We ran r2SCAN on HSE06 geometries on interstitial Tc in diamond cubic Si (Fd-3m) (charge -1, spin 1, about Td symmetry) (remark: sensitive to the k-mesh) and found that its net unpaired spin on all silicon atoms combined is 1.21 electrons and its net unpaired spin on all technetium atoms combined is 0.79 electrons.